Relaxed structures from a DFT study of these cases:
- interstitial N in CuAl (C2/m)
- N at a vacancy of Cu near Cu on Al's site in CuAl (C2/m)
- interstitial N next to a vacancy of Al in CuAl (C2/m)
- interstitial N next to a vacancy of Cu in CuAl (C2/m)
- off-center N on Cu's site in CuAl (C2/m)

They can include metastable forms and reference structures, such as a clean host or a free molecule. Learned potentials proposed many of the starting structures, and made any amorphous part.

A periodic cell (Al119Cu120N), relaxed in r2SCAN:
240
Lattice="-8.0556 -12.1939 -5.623 -8.0556 12.1939 -5.623 15.8991 0 -5.6252" pbc="T T T"
Cu -0.209 -0.005 -16.846
Cu -2.393 -0.001 -15.546
Al -0.142 -0.006 -14.261
Al 3.817 0.001 -14.056
Al -2.158 2.036 -14.07
Al -2.176 -2.043 -14.046
Al -4.206 0.003 -13.864
Al 1.805 -2.041 -13.837
Al 1.803 2.038 -13.84
Cu -0.288 -6.096 -12.593
Cu 5.705 -4.061 -12.591
Cu -0.286 -2.036 -12.591
Cu -6.288 -0.001 -12.599
Cu 5.7 -0.001 -12.595
Cu -0.286 2.032 -12.591
Cu 5.699 4.06 -12.599
Cu -0.288 6.096 -12.594
Cu 5.711 8.095 -12.577
Cu 5.675 -8.059 -12.517
Cu 4.043 -6.088 -12.544
Cu -1.934 -4.068 -12.527
Cu -7.932 -2.032 -12.537
Cu 4.059 -2.033 -12.526
Cu -1.937 -0.001 -12.542
Cu -7.936 2.034 -12.542
Cu 4.057 2.032 -12.528
Cu -1.932 4.065 -12.536
Cu 4.051 6.092 -12.526
Al 6.389 -10.172 -11.327
Al 0.416 -8.132 -11.278
Al 3.318 -8.135 -11.251
Al 0.41 -4.066 -11.266
Al -5.588 -2.034 -11.274
Al 6.412 -2.025 -11.27
Al -11.581 0.003 -11.275
Cu -4.134 0 -11.277
Al 0.413 -0.002 -11.277
Cu -10.133 2.037 -11.25
Al -5.588 2.034 -11.284
Al 6.398 2.029 -11.267
Cu -4.131 4.063 -11.261
Al 0.409 4.065 -11.269
Al 6.395 6.088 -11.261
Al 0.408 8.131 -11.273
Al -2.69 -6.097 -11.22
Cu 1.861 -6.098 -11.247
Al 6.412 -6.073 -11.243
Cu -4.135 -4.064 -11.244
Al 3.314 -4.064 -11.217
Cu -10.127 -2.031 -11.246
Al -2.681 -2.033 -11.222
Cu 1.864 -2.033 -11.242
Al -8.679 0.002 -11.23
Al 3.32 0 -11.213
Al -2.68 2.032 -11.233
Cu 1.865 2.03 -11.245
Al 3.311 4.062 -11.216
Cu 7.838 4.074 -11.248
Al -2.682 6.097 -11.225
Cu 1.857 6.094 -11.241
Al 3.306 8.122 -11.211
Cu 7.853 8.12 -11.237
Al 6.401 10.139 -11.242
Cu 5.655 -8.136 -9.952
Cu -0.341 -6.101 -9.968
Cu -6.331 -4.066 -9.966
Cu 5.655 -4.055 -9.957
Cu -12.315 -2.034 -9.958
Cu -0.335 -2.032 -9.962
Cu -6.339 -0.001 -9.971
Cu 5.676 0.002 -9.953
Cu -12.32 2.037 -9.963
Cu -0.331 2.031 -9.97
Cu -6.341 4.072 -9.99
Cu 5.645 4.062 -9.961
Cu -0.338 6.097 -9.962
Cu 5.648 8.122 -9.953
Cu 4.004 -10.173 -9.901
Cu -1.997 -8.131 -9.896
Cu 4.014 -6.106 -9.91
Cu -1.985 -4.067 -9.9
Cu -7.979 -2.032 -9.904
Cu 4.014 -2.028 -9.892
Cu -13.96 -0.001 -9.889
Cu -1.98 -0.001 -9.907
Cu -7.986 2.036 -9.913
Cu 4.011 2.031 -9.889
Cu -1.979 4.068 -9.909
Cu 4.002 6.096 -9.89
Cu -1.986 8.13 -9.9
Cu 4.004 10.172 -9.899
Al 1.91 -10.161 -8.659
Al -4.097 -8.138 -8.651
Al 7.906 -8.128 -8.652
Al 1.918 -6.097 -8.658
Al -4.078 -4.067 -8.651
Al 1.923 -2.034 -8.651
Al -4.099 0.001 -8.712
Al -10.066 2.031 -8.651
Al -4.084 4.07 -8.678
Al -4.077 8.134 -8.652
Al 1.912 10.161 -8.653
Al -10.052 -6.123 -8.634
Al 7.91 -4.051 -8.639
Al -10.062 -2.031 -8.647
Al 7.944 0.014 -8.628
Al 1.92 2.037 -8.647
Al 7.899 4.058 -8.642
Al -10.063 6.101 -8.646
Al 1.911 6.092 -8.643
Al 7.91 8.12 -8.643
Al -6.107 2.045 -8.463
Al -0.11 -8.128 -8.442
Al -6.117 -6.106 -8.418
Al 5.884 -6.089 -8.429
Al -12.077 -4.071 -8.43
Al -0.108 -4.066 -8.433
Al 11.881 -4.037 -8.424
Al -6.102 -2.039 -8.439
Al 5.903 -2.025 -8.437
Al -0.097 0.003 -8.439
Al 5.901 2.033 -8.434
Al -12.081 4.071 -8.434
Al -0.113 4.06 -8.422
Al -6.097 6.098 -8.442
Al 5.886 6.088 -8.428
Al -0.107 8.128 -8.435
Al -2.117 2.029 -8.25
Al -2.138 -10.162 -8.221
Al -8.176 -8.176 -8.214
Al 3.865 -8.133 -8.226
Al -2.125 -6.099 -8.22
Al 9.858 -6.083 -8.214
Al -8.11 -4.065 -8.216
Al 3.874 -4.063 -8.218
Al -2.123 -2.03 -8.227
Al 9.869 -2.028 -8.171
Al -8.111 0.004 -8.218
Al 3.877 0.002 -8.214
Al 9.896 2.059 -8.17
Al -8.109 4.062 -8.222
Al 3.869 4.066 -8.208
Al -2.124 6.097 -8.223
Al 9.868 6.06 -8.214
Al -8.109 8.121 -8.218
Al 3.865 8.124 -8.211
Al -2.13 10.167 -8.222
Cu -4.212 2.057 -7.051
Cu -4.241 -10.161 -6.981
Cu 1.773 -8.129 -6.985
Cu -4.213 -6.087 -6.973
Cu 1.786 -4.072 -6.982
Cu -4.216 -2.047 -6.983
Cu 7.759 -2.033 -6.954
Cu 1.778 0.004 -6.969
Cu 7.764 2.04 -6.959
Cu 1.776 4.066 -6.963
Cu -4.215 6.106 -6.98
Cu 1.774 8.128 -6.973
Cu -4.217 10.162 -6.972
Cu -5.869 -8.128 -6.908
Cu 0.131 -6.103 -6.913
Cu -5.859 -4.066 -6.907
Cu 6.115 -4.067 -6.904
Cu 12.119 -2.077 -6.889
Cu 0.149 -2.042 -6.919
Cu 13.687 -0.076 -6.858
Cu -5.857 0.009 -6.937
Cu 6.131 0.004 -6.903
Cu 0.152 2.042 -6.902
Cu 12.189 2.054 -6.894
Cu -5.863 4.074 -6.916
Cu 6.113 4.069 -6.894
Cu 0.126 6.098 -6.905
Cu -5.86 8.129 -6.908
Al -3.387 0.003 -5.915
Al -3.533 -8.122 -5.655
Al 2.475 -6.096 -5.659
Cu -2.034 -2.073 -5.653
Al 11.388 0.003 -5.724
Cu -2.053 2.088 -5.699
Al -3.511 4.083 -5.7
Al -6.608 -10.162 -5.586
Cu -8.057 -8.136 -5.626
Al -0.628 -8.128 -5.61
Al -6.601 -6.091 -5.595
Cu -2.072 -6.09 -5.623
Al -0.593 -4.077 -5.604
Cu 3.923 -4.063 -5.622
Cu -8.039 -4.046 -5.614
Al -3.532 -4.036 -5.621
Al -6.556 -2.01 -5.587
Al 2.465 -2.033 -5.642
Al 5.372 -2.03 -5.603
Cu 9.919 -2.024 -5.618
Cu -8.026 -0.006 -5.611
Al -0.585 0 -5.606
Cu 3.914 -0.001 -5.621
Al 8.471 0.002 -5.644
Al -6.654 2.036 -5.644
Al 2.453 2.029 -5.618
Al 5.364 2.032 -5.603
Cu 9.93 2.024 -5.63
Al -0.601 4.067 -5.567
Cu 3.912 4.063 -5.614
Al -6.59 6.094 -5.595
Cu -2.064 6.108 -5.625
Al 2.465 6.095 -5.637
Al -3.527 8.126 -5.643
Al -0.617 8.134 -5.601
Al -6.598 10.156 -5.589
Cu -4.413 2.102 -4.507
Cu -5.905 -8.118 -4.273
Cu -4.261 -6.072 -4.331
Cu 0.077 -6.102 -4.278
Cu 1.732 -4.07 -4.341
Cu -5.9 -4.041 -4.265
Cu 0.066 -2.038 -4.265
Cu 7.715 -2.03 -4.336
Cu 1.702 -0.001 -4.323
Cu 6.057 0.002 -4.271
Cu 7.714 2.033 -4.341
Cu -5.914 4.075 -4.259
Cu 1.702 4.057 -4.323
Cu -4.245 6.074 -4.318
Cu 0.081 6.108 -4.276
Cu -5.9 8.12 -4.268
Cu -4.202 -1.949 -4.246
Cu -0.094 1.992 -4.179
Cu -5.842 0.024 -4.148
N -3.864 0.104 -4.134
Al -2.514 1.11 -3.288
Al -1.997 -2.035 -2.967
Al 3.957 0.009 -3.032
Al -3.913 3.958 -2.874
Al 1.948 -2.031 -2.806
Al 7.943 0.001 -2.815
Al 1.884 2.028 -2.806
Al -0.094 -0.006 -2.542
Cu 2.19 -0.003 -1.273

A periodic cell (Al119Cu120N), relaxed in r2SCAN:
240
Lattice="-8.0556 -12.1939 -5.623 -8.0556 12.1939 -5.623 15.8991 0 -5.6252" pbc="T T T"
Cu -2.415 0 -15.588
Al -0.159 0 -14.276
Al 3.809 -4.07 -14.059
Al -2.173 -2.034 -14.06
Al -2.173 2.034 -14.06
Al 3.809 4.07 -14.059
Al -4.198 0 -13.854
Al 1.795 -2.036 -13.848
Al 1.795 2.036 -13.848
Cu 5.695 -8.127 -12.593
Cu -0.291 -6.098 -12.589
Cu 5.697 -4.061 -12.601
Cu -0.293 -2.034 -12.597
Cu -6.282 0 -12.584
Cu 5.682 0 -12.623
Cu -0.293 2.034 -12.597
Cu 5.697 4.061 -12.601
Cu -0.291 6.098 -12.589
Cu 5.695 8.127 -12.593
Cu 4.048 -6.093 -12.536
Cu -1.937 -4.063 -12.528
Cu -7.93 -2.033 -12.532
Cu 4.046 -2.034 -12.536
Cu -1.939 0 -12.532
Cu -7.93 2.033 -12.532
Cu 4.046 2.034 -12.536
Cu -1.937 4.063 -12.528
Cu 4.048 6.093 -12.536
Al 6.385 -10.166 -11.292
Al 0.408 -8.119 -11.253
Al 6.392 -6.091 -11.275
Al 0.403 -4.062 -11.268
Cu -10.128 -2.032 -11.251
Al -5.583 -2.034 -11.27
Al 6.411 -2.025 -11.286
Al -11.579 0 -11.278
Cu -4.13 0 -11.25
Al 0.402 0 -11.269
Cu -10.128 2.032 -11.251
Al -5.583 2.034 -11.27
Al 6.411 2.025 -11.286
Al 0.403 4.062 -11.268
Al 6.392 6.091 -11.275
Al 0.408 8.119 -11.253
Al 6.385 10.166 -11.292
Al 3.311 -8.128 -11.223
Al -2.683 -6.094 -11.22
Cu 1.858 -6.09 -11.245
Cu -4.132 -4.064 -11.242
Al 3.313 -4.062 -11.22
Al -2.678 -2.032 -11.22
Cu 1.856 -2.032 -11.25
Al -8.675 0 -11.229
Al 3.301 0 -11.229
Al -2.678 2.032 -11.22
Cu 1.856 2.032 -11.25
Cu -4.132 4.064 -11.242
Al 3.313 4.062 -11.22
Al -2.683 6.094 -11.22
Cu 1.858 6.09 -11.245
Al 3.311 8.128 -11.223
Cu 5.65 -8.131 -9.964
Cu -0.342 -6.092 -9.957
Cu -6.33 -4.064 -9.966
Cu 5.661 -4.053 -9.964
Cu -12.328 -2.038 -9.972
Cu -0.339 -2.032 -9.96
Cu -6.322 0 -9.959
Cu 5.642 0 -10.005
Cu -12.328 2.038 -9.972
Cu -0.339 2.032 -9.96
Cu -6.33 4.064 -9.966
Cu 5.661 4.053 -9.964
Cu -0.342 6.092 -9.957
Cu 5.65 8.131 -9.964
Cu 4.003 -10.166 -9.895
Cu -1.986 -8.132 -9.9
Cu 4.008 -6.096 -9.901
Cu -1.99 -4.063 -9.888
Cu -7.977 -2.035 -9.905
Cu 4.013 -2.03 -9.898
Cu -13.97 0 -9.898
Cu -1.985 0 -9.893
Cu -7.977 2.035 -9.905
Cu 4.013 2.03 -9.898
Cu -1.99 4.063 -9.888
Cu 4.008 6.096 -9.901
Cu -1.986 8.132 -9.9
Cu 4.003 10.166 -9.895
Al 7.875 0 -8.782
Al -4.081 -8.128 -8.652
Al -10.073 -2.035 -8.66
Al 1.92 -2.028 -8.652
Al -10.073 2.035 -8.66
Al 1.92 2.028 -8.652
Al -4.081 8.128 -8.652
Al 1.915 -10.155 -8.643
Al 7.903 -8.116 -8.649
Al -10.065 -6.104 -8.648
Al 1.917 -6.095 -8.649
Al -4.083 -4.058 -8.644
Al 7.917 -4 -8.635
Al -4.073 0 -8.643
Al 7.917 4 -8.635
Al -4.083 4.058 -8.644
Al -10.065 6.104 -8.648
Al 1.917 6.095 -8.649
Al 7.903 8.116 -8.649
Al 1.915 10.155 -8.643
N 9.693 0 -8.547
Al -0.11 -8.125 -8.428
Al -6.107 -6.099 -8.428
Al 5.896 -6.088 -8.441
Al -0.105 -4.059 -8.43
Al -6.091 -2.036 -8.436
Al 5.909 -2.025 -8.439
Al -12.091 0 -8.445
Al -0.099 0 -8.435
Al -6.091 2.036 -8.436
Al 5.909 2.025 -8.439
Al -0.105 4.059 -8.43
Al -6.107 6.099 -8.428
Al 5.896 6.088 -8.441
Al -0.11 8.125 -8.428
Al -8.128 0 -8.253
Al -2.128 -10.166 -8.219
Al -8.13 -8.151 -8.227
Al 3.873 -8.123 -8.216
Al -2.125 -6.092 -8.214
Al 9.847 -6.049 -8.226
Al -8.11 -4.057 -8.216
Al 3.872 -4.063 -8.219
Al -2.126 -2.023 -8.213
Al 3.89 0 -8.215
Al -2.126 2.023 -8.213
Al -8.11 4.057 -8.216
Al 3.872 4.063 -8.219
Al 9.847 6.049 -8.226
Al -2.125 6.092 -8.214
Al 3.873 8.123 -8.216
Al -8.13 8.151 -8.227
Al -2.128 10.166 -8.219
Al 9.919 -1.809 -8.142
Al 9.919 1.809 -8.142
Cu -4.221 -10.161 -6.978
Cu 1.778 -8.129 -6.973
Cu -4.217 -6.096 -6.972
Cu 1.781 -4.065 -6.974
Cu 1.787 0 -6.975
Cu 13.693 0 -6.975
Cu 1.781 4.065 -6.974
Cu -4.217 6.096 -6.972
Cu 1.778 8.129 -6.973
Cu -4.221 10.161 -6.978
Cu -5.865 -8.129 -6.909
Cu 0.131 -6.098 -6.908
Cu -5.863 -4.056 -6.905
Cu 6.109 -4.078 -6.906
Cu 7.749 -2.071 -6.934
Cu 12.123 -2.051 -6.895
Cu -4.222 -2 -6.942
Cu 0.142 -2.031 -6.904
Cu -5.864 0 -6.921
Cu 6.165 0 -6.913
Cu -4.222 2 -6.942
Cu 0.142 2.031 -6.904
Cu 7.749 2.071 -6.934
Cu 12.123 2.051 -6.895
Cu -5.863 4.056 -6.905
Cu 6.109 4.078 -6.906
Cu 0.131 6.098 -6.908
Cu -5.865 8.129 -6.909
Al -3.522 -8.129 -5.652
Al -3.503 -4.074 -5.664
Cu -8.066 0 -5.711
Al 8.48 0 -5.672
Al 11.373 0 -5.686
Al -3.503 4.074 -5.664
Al -3.522 8.129 -5.652
Al -6.612 -10.159 -5.598
Cu -8.057 -8.125 -5.628
Al -0.617 -8.129 -5.599
Al -6.601 -6.082 -5.595
Cu -2.065 -6.101 -5.621
Al 2.467 -6.097 -5.644
Cu -8.049 -4.057 -5.626
Al -0.607 -4.065 -5.599
Cu 3.918 -4.067 -5.619
Al -6.567 -1.971 -5.583
Cu -2.056 -2.037 -5.644
Al 2.472 -2.031 -5.644
Al 5.373 -2.032 -5.609
Cu 9.911 -2.041 -5.598
Al -0.626 0 -5.604
Cu 3.927 0 -5.625
Cu 15.89 0 -5.624
Al -6.567 1.971 -5.583
Cu -2.056 2.037 -5.644
Al 2.472 2.031 -5.644
Al 5.373 2.032 -5.609
Cu 9.911 2.041 -5.598
Cu -8.049 4.057 -5.626
Al -0.607 4.065 -5.599
Cu 3.918 4.067 -5.619
Al -6.601 6.082 -5.595
Cu -2.065 6.101 -5.621
Al 2.467 6.097 -5.644
Cu -8.057 8.125 -5.628
Al -0.617 8.129 -5.599
Al -6.612 10.159 -5.598
Al -3.548 0 -5.495
Cu -4.249 -2.103 -4.357
Cu -4.249 2.103 -4.357
Cu -5.913 -8.113 -4.276
Cu -4.264 -6.09 -4.339
Cu 0.079 -6.098 -4.276
Cu 1.722 -4.062 -4.338
Cu -5.916 -4.004 -4.27
Cu 0.052 -2.025 -4.258
Cu 7.718 -2.031 -4.326
Cu 1.715 0 -4.342
Cu 6.066 0 -4.273
Cu 0.052 2.025 -4.258
Cu 7.718 2.031 -4.326
Cu -5.916 4.004 -4.27
Cu 1.722 4.062 -4.338
Cu -4.264 6.09 -4.339
Cu 0.079 6.098 -4.276
Cu -5.913 8.113 -4.276
Al -2.092 -1.917 -3.059
Al -2.092 1.917 -3.059
Al 3.97 0 -3.031
Cu -4.113 0 -2.934
Al -4.02 -4.052 -2.813
Al 1.949 -2.029 -2.814
Al 7.961 0 -2.822
Al 1.949 2.029 -2.814
Al -4.02 4.052 -2.813
Al -0.071 0 -2.579
Cu 2.188 0 -1.281

A periodic cell (Al119Cu120N), relaxed in r2SCAN:
240
Lattice="-8.0556 -12.1939 -5.623 -8.0556 12.1939 -5.623 15.8991 0 -5.6252" pbc="T T T"
Cu -2.409 0 -15.595
Al -0.154 0 -14.276
Al 3.809 -4.071 -14.058
Al -2.166 -2.033 -14.063
Al -2.166 2.033 -14.063
Al 3.809 4.071 -14.058
Al -4.195 0 -13.86
Al 1.8 -2.036 -13.845
Al 1.8 2.036 -13.845
Cu 5.695 -8.115 -12.594
Cu -0.29 -6.101 -12.589
Cu 5.696 -4.063 -12.6
Cu -0.288 -2.036 -12.6
Cu -6.28 0 -12.591
Cu 5.695 0 -12.62
Cu -0.288 2.036 -12.6
Cu 5.696 4.063 -12.6
Cu -0.29 6.101 -12.589
Cu 5.695 8.115 -12.594
Cu 4.044 -6.097 -12.541
Cu -1.933 -4.064 -12.531
Cu -7.93 -2.035 -12.533
Cu 4.052 -2.033 -12.532
Cu -1.935 0 -12.534
Cu -7.93 2.035 -12.533
Cu 4.052 2.033 -12.532
Cu -1.933 4.064 -12.531
Cu 4.044 6.097 -12.541
Al 6.387 -10.177 -11.309
Al 0.412 -8.12 -11.251
Al 6.386 -6.096 -11.276
Cu -4.129 -4.067 -11.25
Al 0.406 -4.064 -11.27
Cu -10.131 -2.033 -11.251
Al -5.578 -2.034 -11.278
Al 6.403 -2.033 -11.277
Al -11.581 0 -11.278
Cu -4.126 0 -11.255
Al 0.405 0 -11.271
Cu -10.131 2.033 -11.251
Al -5.578 2.034 -11.278
Al 6.403 2.033 -11.277
Cu -4.129 4.067 -11.25
Al 0.406 4.064 -11.27
Al 6.386 6.096 -11.276
Al 0.412 8.12 -11.251
Al 6.387 10.177 -11.309
Al 3.307 -8.123 -11.213
Al -2.682 -6.094 -11.223
Cu 1.859 -6.089 -11.246
Al 3.316 -4.063 -11.219
Cu 7.84 -4.077 -11.247
Al -2.677 -2.033 -11.224
Cu 1.859 -2.033 -11.248
Al -8.677 0 -11.228
Al 3.298 0 -11.23
Al -2.677 2.033 -11.224
Cu 1.859 2.033 -11.248
Al 3.316 4.063 -11.219
Cu 7.84 4.077 -11.247
Al -2.682 6.094 -11.223
Cu 1.859 6.089 -11.246
Al 3.307 8.123 -11.213
Cu 5.649 -8.137 -9.97
Cu -0.341 -6.093 -9.959
Cu -6.332 -4.069 -9.972
Cu 5.657 -4.057 -9.956
Cu -12.324 -2.038 -9.967
Cu -0.333 -2.033 -9.964
Cu -6.324 0 -9.975
Cu 5.625 0 -10.012
Cu -12.324 2.038 -9.967
Cu -0.333 2.033 -9.964
Cu -6.332 4.069 -9.972
Cu 5.657 4.057 -9.956
Cu -0.341 6.093 -9.959
Cu 5.649 8.137 -9.97
Cu 4.005 -10.166 -9.887
Cu -1.985 -8.13 -9.899
Cu 4.008 -6.096 -9.897
Cu -1.984 -4.064 -9.894
Cu -7.98 -2.037 -9.915
Cu 4.009 -2.031 -9.893
Cu -13.966 0 -9.897
Cu -1.972 0 -9.905
Cu -7.98 2.037 -9.915
Cu 4.009 2.031 -9.893
Cu -1.984 4.064 -9.894
Cu 4.008 6.096 -9.897
Cu -1.985 8.13 -9.899
Cu 4.005 10.166 -9.887
Al -4.081 -8.13 -8.652
Al 7.904 -8.118 -8.652
Al -4.078 -4.074 -8.663
Al -10.07 -2.038 -8.659
Al -4.054 0 -8.665
Al 7.767 0 -8.715
Al -10.07 2.038 -8.659
Al -4.078 4.074 -8.663
Al -4.081 8.13 -8.652
Al 7.904 8.118 -8.652
Al 1.917 -10.157 -8.638
Al -10.069 -6.109 -8.65
Al 1.914 -6.097 -8.65
Al 7.931 -3.972 -8.629
Al 1.917 -2.029 -8.647
Al 1.917 2.029 -8.647
Al 7.931 3.972 -8.629
Al -10.069 6.109 -8.65
Al 1.914 6.097 -8.65
Al 1.917 10.157 -8.638
Al -6.085 -2.047 -8.465
Al -6.085 2.047 -8.465
Al -0.109 -8.123 -8.427
Al -6.106 -6.104 -8.433
Al 5.901 -6.088 -8.443
Al -0.102 -4.063 -8.433
Al 11.866 -4.021 -8.438
Al 5.89 -2.028 -8.419
Al -12.085 0 -8.441
Al -0.097 0 -8.435
N 9.567 0 -8.404
Al 5.89 2.028 -8.419
Al 11.866 4.021 -8.438
Al -0.102 4.063 -8.433
Al -6.106 6.104 -8.433
Al 5.901 6.088 -8.443
Al -0.109 8.123 -8.427
Al -8.129 0 -8.264
Al -2.133 -10.165 -8.212
Al -8.135 -8.153 -8.229
Al 3.876 -8.12 -8.215
Al -2.123 -6.095 -8.216
Al 9.844 -6.05 -8.228
Al -8.113 -4.063 -8.221
Al 3.867 -4.07 -8.215
Al -2.116 -2.026 -8.219
Al 3.881 0 -8.207
Al -2.116 2.026 -8.219
Al -8.113 4.063 -8.221
Al 3.867 4.07 -8.215
Al -2.123 6.095 -8.216
Al 9.844 6.05 -8.228
Al 3.876 8.12 -8.215
Al -8.135 8.153 -8.229
Al -2.133 10.165 -8.212
Al 9.983 -1.775 -8.093
Al 9.983 1.775 -8.093
Cu -4.226 -10.161 -6.973
Cu 1.779 -8.128 -6.974
Cu -4.217 -6.099 -6.974
Cu 1.776 -4.063 -6.97
Cu -4.209 -2.027 -6.983
Cu -5.877 0 -7.012
Cu 1.782 0 -6.969
Cu 13.64 0 -7.007
Cu -4.209 2.027 -6.983
Cu 1.776 4.063 -6.97
Cu -4.217 6.099 -6.974
Cu 1.779 8.128 -6.974
Cu -4.226 10.161 -6.973
Cu -5.867 -8.132 -6.911
Cu 0.129 -6.096 -6.906
Cu -5.853 -4.069 -6.914
Cu 6.106 -4.079 -6.906
Cu 7.741 -2.075 -6.918
Cu 12.146 -2.065 -6.869
Cu 0.134 -2.032 -6.901
Cu 6.137 0 -6.86
Cu 0.134 2.032 -6.901
Cu 7.741 2.075 -6.918
Cu 12.146 2.065 -6.869
Cu -5.853 4.069 -6.914
Cu 6.106 4.079 -6.906
Cu 0.129 6.096 -6.906
Cu -5.867 8.132 -6.911
Al -3.524 -8.129 -5.651
Al -3.509 -4.073 -5.658
Al -6.614 -2.044 -5.663
Cu -8.061 0 -5.687
Al 11.384 0 -5.7
Al -6.614 2.044 -5.663
Al -3.509 4.073 -5.658
Al -3.524 8.129 -5.651
Al -6.61 -10.161 -5.593
Cu -8.058 -8.132 -5.627
Al -0.622 -8.127 -5.603
Al -6.604 -6.095 -5.601
Cu -2.068 -6.1 -5.622
Al 2.468 -6.097 -5.646
Al -0.611 -4.066 -5.595
Cu 3.915 -4.071 -5.618
Cu -2.061 -2.037 -5.627
Al 2.466 -2.032 -5.637
Al 5.36 -2.038 -5.59
Cu 9.914 -2.036 -5.583
Al -3.465 0 -5.607
Al -0.611 0 -5.595
Cu 3.914 0 -5.611
Al 8.47 0 -5.638
Cu 15.893 0 -5.622
Cu -2.061 2.037 -5.627
Al 2.466 2.032 -5.637
Al 5.36 2.038 -5.59
Cu 9.914 2.036 -5.583
Al -0.611 4.066 -5.595
Cu 3.915 4.071 -5.618
Al -6.604 6.095 -5.601
Cu -2.068 6.1 -5.622
Al 2.468 6.097 -5.646
Cu -8.058 8.132 -5.627
Al -0.622 8.127 -5.603
Al -6.61 10.161 -5.593
Cu -5.699 0 -4.607
Cu -4.271 -2.079 -4.377
Cu -4.271 2.079 -4.377
Cu -5.912 -8.117 -4.276
Cu -4.263 -6.09 -4.334
Cu 0.077 -6.098 -4.275
Cu 1.723 -4.065 -4.336
Cu -5.915 -4.041 -4.287
Cu 0.058 -2.032 -4.26
Cu 7.714 -2.034 -4.316
Cu 1.704 0 -4.325
Cu 6.057 0 -4.257
Cu 0.058 2.032 -4.26
Cu 7.714 2.034 -4.316
Cu -5.915 4.041 -4.287
Cu 1.723 4.065 -4.336
Cu -4.263 6.09 -4.334
Cu 0.077 6.098 -4.275
Cu -5.912 8.117 -4.276
Al -2.088 -1.949 -3.048
Al 3.964 0 -3.02
Al -2.088 1.949 -3.048
Al 1.942 -2.03 -2.807
Al 7.955 0 -2.813
Al 1.942 2.03 -2.807
Al -0.108 0 -2.574
Cu 2.178 0 -1.284
